Calculated properties

Task: estimate the PBEsol result for Ga2NSb (P3m1) (remark: doubtful).
Answer: mean Fermi velocity 4.747 10⁵ m/s